Simulation summary

monoclinic ZrO2 (space group P21/c), As on Zr's site, charge -1 by DFT-r2SCAN (remark: such values missed their lab check) => initial-state O 1s binding-energy shift from the perfect crystal (one atom 2.7 Å from the defect's centre) -0.64 eV, initial-state O 1s binding-energy shift from the perfect crystal (mean over 2 atoms 3.5 Å from the defect's centre) -0.07 eV, initial-state O 1s binding-energy shift from the perfect crystal (one atom 3.7 Å from the defect's centre) -0.12 eV, initial-state O 1s binding-energy shift from the perfect crystal (one atom 4.7 Å from the defect's centre) -0.34 eV
gaseous GeOBr, name: bromooxogermanium by r²SCAN-D4//ωB97X-D3(BJ) (remark: not checked against measurements) => vertical ionization energy 10.18 eV, adiabatic ionization energy (the cation is rearranged) 9.17 eV, vertical electron affinity 2.91 eV, adiabatic electron affinity 3.36 eV, anion vertical detachment energy 3.64 eV
As dangling bond (backed by one As, one Ga and one In) with added H near the interface of Al2O3 on As-terminated In0.5Ga0.5As(001), depth 0.9 Å in the In0.5Ga0.5As, upper As-terminated (001) face against Al2O3, interface 1 by HISS (remark: one site in one model; the carrier is trapped on other atoms nearby; a lower structure may be missing; not checked against measurements) => binding energy (positive if bound) relative to a free H atom (charge 0 before and after) 2.92 eV, binding energy (positive if bound) relative to a free H atom (Fermi level at the VBM of In0.5Ga0.5As) 2.92 eV
rhodium indium lead sulfide (Rh3InPbS2) (space group R-3m, #166), r2SCAN-relaxed structure by HSE06 + Boltzmann transport with a constant mean free path (remark: the same calculation in r2SCAN missed its lab check; a component's sign depends on the scattering that is assumed; so anisotropic that a polycrystal's value can lie far from the mean) => ordinary weak-field Hall coefficient at 295 K (negative if electron-like) (field along a) 1.76 ×10⁻¹⁰ m³/C, ordinary weak-field Hall coefficient at 295 K (negative if electron-like) (field along c) -26.8 ×10⁻¹⁰ m³/C, ordinary weak-field Hall coefficient at 295 K (negative if electron-like) (averaged over directions) -7.76 ×10⁻¹⁰ m³/C
N_O defect in a-In-Ga-Zn-O with a cation ratio of In:Ga:Zn = 1:2:1, at the oxygen site bound to zinc at 1.87 and 1.91 Å and to indium at 1.99 Å before defect formation by HISS (remark: a learned potential made the glass; not checked against measurements, and a related check on crystals missed; one site in one model; includes a lasting rearrangement of the glass) => transition level below conduction band (+1/-1) 1.25 eV, transition level above valence band (+1/-1) 2.57 eV
Rh(111) under 1.5% of biaxial tension by RPBE => work function 4.92 eV
pristine (110) facet of W, ordered monolayer of the thiol C4H10S (R-SH → RS* + ½ H2, R = butyl), 4.72 molecules per square nanometre, with 1 in the computational cell by rev-vdW-DF2 (remark: this kind of calculation missed its lab check; such tilts were far too large) => tilt of the tails from the surface normal 40 degrees
amorphous In-Ga-Zn oxide (In:Ga:Zn = 1:3:2), O atom (bonded to 1 In, 2 Ga and 1 Zn at 1.94 to 2.09 Å), defect-free, quenched sample 7 by DFT-r2SCAN (remark: such values missed their lab check; a learned potential made the glass) => quadrupole coupling C_Q of ¹⁷O 1.69 MHz, field-gradient asymmetry η 0.21
gaseous FeF(CO)4, name: tetracarbonylfluoroiron by binary-encounter-Bethe (BEB) theory on Hartree-Fock orbitals with an ωB97M-V threshold (remark: not checked against measurements; its ionization threshold is unsure; Hartree-Fock's electronic state may differ from DFT's) => peak total electron-impact ionization cross section 13.2 Å², electron energy at the peak of the ionization cross section 110 eV
Mg and Si co-doped wurtzite Al0.75Sc0.25N (2.08% and 2.08% of cation sites, respectively), 0 GPa, Al34Sc12SiMgN48 quasirandom supercell, single configuration by r²SCAN+rVV10 => longitudinal sound speed along c at open circuit 9.39 km/s
O-site vacancy in a stack of orthorhombic Hf0.5Zr0.5O2 between two TiN(111) contacts with O added at an areal density of 5.6 nm⁻², sheet concentration of 6.3×10¹³ cm⁻² in orthorhombic-phase Hf0.5Zr0.5O2, 3.9 Å from the electrode's outer atomic plane at interface 1, site with bonds to 2 Hf and 1 Zr by LAK (remark: one site in one model) => number of Bader electrons that the electrode gains from the defect -0.39
gas-phase dissociative ionization e⁻ + HfF4(PMe3) → HfF3(PMe3) + F⁺ + 2 e⁻ by B2GP-PLYP-D3(BJ)//ωB97X-D3(BJ) (remark: not checked against measurements) => thermochemical threshold energy at 0 K 24.36 eV
Y2CH2 (space group P-3m1, #164), r2SCAN-relaxed structure by PBEsol + Boltzmann transport with a constant relaxation time (remark: the same calculation in r2SCAN missed its lab check on Hall coefficients for a constant mean free path; the mean Hall coefficient's sign depends on the scattering that is assumed) => ordinary weak-field Hall coefficient at 295 K (negative if electron-like) (field along a) 16.0 ×10⁻¹⁰ m³/C, ordinary weak-field Hall coefficient at 295 K (negative if electron-like) (field along c) 24.8 ×10⁻¹⁰ m³/C, ordinary weak-field Hall coefficient at 295 K (negative if electron-like) (averaged over directions) 18.9 ×10⁻¹⁰ m³/C
ZrF2(OH) + F⁺ + 2e⁻ channel in the electron ionization of gas-phase ZrF3(OH) by CCSD(T)//ωB97X-D3(BJ) (remark: not checked against measurements) => thermochemical threshold energy at 0 K 24.07 eV
Co_3 cluster on monolayer WSe2 by r²SCAN+rVV10 (remark: this method missed its lab check; reactions weren't searched for, so a lower one may exist) => energy of a form that breaks surface bonds, relative to the lowest intact form -2.95 eV
Ge(100)-(2×1), with one H on each dimer atom, ordered monolayer of the alkyne C6H10 (Ge-H* + R-C≡CH → Ge-CH=CHR*, R = butyl), 3.13 molecules per nm², 1 per cell by optB88-vdW on rev-vdW-DF2 geometries (remark: not checked against measurements) => reaction energy per molecule (from the uncoated surface and the gas, negative if favourable) -2.29 eV